DFT results

Lu4C7 [P21/c] (r2SCAN-relaxed structure, a < c < b) was studied in LAK (remark: its Fermi surface is small, so slight doping could change this greatly; it has a gap, or nearly one, in some functional, so may be no metal), where its ρλ (constant λ, from direction-averaged σ) equals 626 ×10⁻¹⁶ Ω m².

Mo2SbS2 [P21/m] (r2SCAN-relaxed structure, b < a < c) was studied in LAK, where its ρλ (constant λ, from direction-averaged σ) equals 28.1 ×10⁻¹⁶ Ω m².

C54 titanium digermanide (r2SCAN-relaxed structure, a < b < c) was studied in r2SCAN, where its ρ₀λ product along a (constant mean free path approximation) equals 12.8 ×10⁻¹⁶ Ω m², its ρ₀λ product along b (constant mean free path approximation) equals 14.8 ×10⁻¹⁶ Ω m², its resistivity–mean free path product for transport along c, constant-λ approximation equals 15.4 ×10⁻¹⁶ Ω m² and its ρλ (constant λ, from direction-averaged σ) equals 14.2 ×10⁻¹⁶ Ω m².

Within HSE06, Ir3Zr5 [P63/mcm] (after r2SCAN structural relaxation) is found to have a ρ₀λ product along a (constant mean free path approximation) of 27.2 ×10⁻¹⁶ Ω m², a resistivity–mean free path product for transport along c, constant-λ approximation of 12.0 ×10⁻¹⁶ Ω m² and a ρλ (constant λ, from direction-averaged σ) of 19.1 ×10⁻¹⁶ Ω m².

Within HSE06, Ta4GaSe8 [F-43m] (after r2SCAN structural relaxation) is found to have a ρ₀ × λ, isotropic constant electron mean free path of 47.0 ×10⁻¹⁶ Ω m².

L10 ZnNi was studied in RPBE (remark: not checked against measurements), where its ρ₀λ product along a (constant mean free path approximation) equals 13.8 ×10⁻¹⁶ Ω m², its resistivity–mean free path product for transport along c, constant-λ approximation equals 6.68 ×10⁻¹⁶ Ω m² and its directionally averaged resistivity–mean free path product, constant-λ approximation equals 10.2 ×10⁻¹⁶ Ω m².

Al4Pt13Y6 [Im-3m] (after r2SCAN structural relaxation) was studied in LAK, where its ρ₀ × λ, isotropic constant electron mean free path equals 29.0 ×10⁻¹⁶ Ω m².

Within HSE06, Ni3Mg2Si [R-3m] (remark: not checked against measurements; this method has a lower state, which isn't used) is found to have a ρ₀λ product along a (constant mean free path approximation) of 29.0 ×10⁻¹⁶ Ω m², a resistivity–mean free path product for transport along c, constant-λ approximation of 8.80 ×10⁻¹⁶ Ω m² and a directionally averaged resistivity–mean free path product, constant-λ approximation of 16.4 ×10⁻¹⁶ Ω m².

L12 Pd3Y [Pm-3m] (after r2SCAN structural relaxation) was studied in HSE06, where its ρ₀ × λ, isotropic constant electron mean free path equals 16.7 ×10⁻¹⁶ Ω m².

ZnYGe [P63/mmc] (after r2SCAN structural relaxation) was studied in r2SCAN + spin-orbit coupling, where its ρ₀λ product along a (constant mean free path approximation) equals 33.9 ×10⁻¹⁶ Ω m², its resistivity–mean free path product for transport along c, constant-λ approximation equals 57.2 ×10⁻¹⁶ Ω m² and its ρλ (constant λ, from direction-averaged σ) equals 39.2 ×10⁻¹⁶ Ω m².

Within PBEsol, B32 ZnLi (after r2SCAN structural relaxation) is found to have a ρ₀ × λ, isotropic constant electron mean free path of 8.49 ×10⁻¹⁶ Ω m².

Within r2SCAN, cubic Laves phase Al2Lu [Fd-3m] (remark: not checked against measurements) is found to have a ρ₀ × λ, isotropic constant electron mean free path of 14.1 ×10⁻¹⁶ Ω m².

Al2Zn2Ca [I4/mmm] (after r2SCAN structural relaxation) was studied in PBEsol, where its ρ₀λ product along a (constant mean free path approximation) equals 11.2 ×10⁻¹⁶ Ω m², its resistivity–mean free path product for transport along c, constant-λ approximation equals 12.3 ×10⁻¹⁶ Ω m² and its ρλ (constant λ, from direction-averaged σ) equals 11.6 ×10⁻¹⁶ Ω m².

RhTi2 [I4/mmm] was studied in HSE06 (remark: not checked against measurements), where its ρ₀λ product along a (constant mean free path approximation) equals 13.1 ×10⁻¹⁶ Ω m², its resistivity–mean free path product for transport along c, constant-λ approximation equals 25.0 ×10⁻¹⁶ Ω m² and its directionally averaged resistivity–mean free path product, constant-λ approximation equals 15.6 ×10⁻¹⁶ Ω m².

Within r2SCAN, Rh3ScSi7 [R-3c] (after r2SCAN structural relaxation) is found to have a ρ₀λ product along a (constant mean free path approximation) of 51.2 ×10⁻¹⁶ Ω m², a resistivity–mean free path product for transport along c, constant-λ approximation of 129 ×10⁻¹⁶ Ω m² and a ρλ (constant λ, from direction-averaged σ) of 64.0 ×10⁻¹⁶ Ω m².

Ni2YB2 [C2/c] (r2SCAN-optimized geometry with lattice parameters b < c < a) was studied in PBEsol, where its ρλ (constant λ, from direction-averaged σ) equals 15.6 ×10⁻¹⁶ Ω m².

Within LAK, LaLiGe2 [Pnma] (r2SCAN-relaxed structure, b < a < c) is found to have a ρ₀λ product along a (constant mean free path approximation) of 59.0 ×10⁻¹⁶ Ω m², a ρ₀λ product along b (constant mean free path approximation) of 31.4 ×10⁻¹⁶ Ω m², a resistivity–mean free path product for transport along c, constant-λ approximation of 73.3 ×10⁻¹⁶ Ω m² and a ρλ (constant λ, from direction-averaged σ) of 48.1 ×10⁻¹⁶ Ω m².

Within r2SCAN, AlB2-type vanadium diboride (remark: not checked against measurements) is found to have a ρ₀λ product along a (constant mean free path approximation) of 7.97 ×10⁻¹⁶ Ω m², a resistivity–mean free path product for transport along c, constant-λ approximation of 6.16 ×10⁻¹⁶ Ω m² and a directionally averaged resistivity–mean free path product, constant-λ approximation of 7.26 ×10⁻¹⁶ Ω m².

Within r2SCAN, Ir3ScB4 [P63/m] (after r2SCAN structural relaxation) is found to have a ρ₀λ product along a (constant mean free path approximation) of 62.0 ×10⁻¹⁶ Ω m², a resistivity–mean free path product for transport along c, constant-λ approximation of 42.2 ×10⁻¹⁶ Ω m² and a ρλ (constant λ, from direction-averaged σ) of 53.6 ×10⁻¹⁶ Ω m².

CoNb4Si [P4/mcc] (after r2SCAN structural relaxation) was studied in LAK, where its ρ₀λ product along a (constant mean free path approximation) equals 19.1 ×10⁻¹⁶ Ω m², its resistivity–mean free path product for transport along c, constant-λ approximation equals 14.3 ×10⁻¹⁶ Ω m² and its ρλ (constant λ, from direction-averaged σ) equals 17.2 ×10⁻¹⁶ Ω m².

Within LAK, InPd2Hf2 [P4/mbm] (remark: not checked against measurements; the lattice has imaginary phonons at 295 K in one or more functionals) is found to have a ρ₀λ product along a (constant mean free path approximation) of 33.9 ×10⁻¹⁶ Ω m², a resistivity–mean free path product for transport along c, constant-λ approximation of 8.00 ×10⁻¹⁶ Ω m² and a directionally averaged resistivity–mean free path product, constant-λ approximation of 16.3 ×10⁻¹⁶ Ω m².

Within r2SCAN + spin-orbit coupling, PdAsS [P213] (after r2SCAN structural relaxation) is found to have a ρ₀ × λ, isotropic constant electron mean free path of 21.7 ×10⁻¹⁶ Ω m².

RhLa [Cmcm] (r2SCAN-relaxed structure, a < c < b) was studied in r2SCAN, where its ρ₀λ product along a (constant mean free path approximation) equals 28.6 ×10⁻¹⁶ Ω m², its ρ₀λ product along b (constant mean free path approximation) equals 40.3 ×10⁻¹⁶ Ω m², its resistivity–mean free path product for transport along c, constant-λ approximation equals 22.0 ×10⁻¹⁶ Ω m² and its ρλ (constant λ, from direction-averaged σ) equals 28.5 ×10⁻¹⁶ Ω m².

Within HSE06, zeta′-SnAu5 (after r2SCAN structural relaxation) is found to have a ρ₀λ product along a (constant mean free path approximation) of 11.3 ×10⁻¹⁶ Ω m², a resistivity–mean free path product for transport along c, constant-λ approximation of 15.5 ×10⁻¹⁶ Ω m² and a ρλ (constant λ, from direction-averaged σ) of 12.4 ×10⁻¹⁶ Ω m².

Within PBEsol, PtCaSi [P213] (after r2SCAN structural relaxation) is found to have a ρ₀ × λ, isotropic constant electron mean free path of 37.0 ×10⁻¹⁶ Ω m².

Within r2SCAN, Hf6PtAl2 [P-62m] (r2SCAN structure) is found to have a ρ₀λ product along a (constant mean free path approximation) of 46.4 ×10⁻¹⁶ Ω m², a resistivity–mean free path product for transport along c, constant-λ approximation of 6.13 ×10⁻¹⁶ Ω m² and a ρλ (constant λ, from direction-averaged σ) of 14.5 ×10⁻¹⁶ Ω m².

Within PBEsol, Al2CoY [Cmcm] (r2SCAN-relaxed structure, a < c < b) is found to have a ρ₀λ product along a (constant mean free path approximation) of 10.8 ×10⁻¹⁶ Ω m², a ρ₀λ product along b (constant mean free path approximation) of 17.8 ×10⁻¹⁶ Ω m², a resistivity–mean free path product for transport along c, constant-λ approximation of 12.3 ×10⁻¹⁶ Ω m² and a ρλ (constant λ, from direction-averaged σ) of 13.1 ×10⁻¹⁶ Ω m².

Within PBEsol, La3TiBi5 [P63/mcm] (r2SCAN structure) (remark: without dispersion, so weakly bound layers or chains may lie too far apart) is found to have a ρ₀λ product along a (constant mean free path approximation) of 67.0 ×10⁻¹⁶ Ω m², a resistivity–mean free path product for transport along c, constant-λ approximation of 19.3 ×10⁻¹⁶ Ω m² and a ρλ (constant λ, from direction-averaged σ) of 36.8 ×10⁻¹⁶ Ω m².

Within PBEsol, Chevrel Mo6LiS8 (after r2SCAN structural relaxation) is found to have a ρ₀λ product along a (constant mean free path approximation) of 36.8 ×10⁻¹⁶ Ω m², a resistivity–mean free path product for transport along c, constant-λ approximation of 27.2 ×10⁻¹⁶ Ω m² and a ρλ (constant λ, from direction-averaged σ) of 32.9 ×10⁻¹⁶ Ω m².

Within r2SCAN + spin-orbit coupling, Ni4Hf3Ge4 [Immm] (r2SCAN-relaxed structure, a < b < c) is found to have a ρ₀λ product along a (constant mean free path approximation) of 27.6 ×10⁻¹⁶ Ω m², a ρ₀λ product along b (constant mean free path approximation) of 38.9 ×10⁻¹⁶ Ω m², a resistivity–mean free path product for transport along c, constant-λ approximation of 57.3 ×10⁻¹⁶ Ω m² and a ρλ (constant λ, from direction-averaged σ) of 37.8 ×10⁻¹⁶ Ω m².

Within HSE06, Ga3Zr2 [Fdd2] (r2SCAN cell and atomic positions, with b > a > c) is found to have a ρ₀λ product along a (constant mean free path approximation) of 23.2 ×10⁻¹⁶ Ω m², a ρ₀λ product along b (constant mean free path approximation) of 27.4 ×10⁻¹⁶ Ω m², a resistivity–mean free path product for transport along c, constant-λ approximation of 14.0 ×10⁻¹⁶ Ω m² and a ρλ (constant λ, from direction-averaged σ) of 19.8 ×10⁻¹⁶ Ω m².

Cu4Hf3Ge2 [P-62m] (after r2SCAN structural relaxation) was studied in LAK, where its ρ₀λ product along a (constant mean free path approximation) equals 28.1 ×10⁻¹⁶ Ω m², its resistivity–mean free path product for transport along c, constant-λ approximation equals 28.4 ×10⁻¹⁶ Ω m² and its ρλ (constant λ, from direction-averaged σ) equals 28.2 ×10⁻¹⁶ Ω m².